Computed values

SiOCH modeled as methylated amorphous SiO₂ with 2.8 Si-CH₃ and 1.4 OH groups per nm², following O-H* + WF₆ → O-WF₅* + HF, H2 adsorbed, supercell area of 1.45 nm² by rev-vdW-DF2//r2SCAN+rVV10 (remark: not checked against measurements; one patch of a glass that a learned potential made; the slab may have a lower form) → molecular adsorption energy (negative if bound) -0.10 eV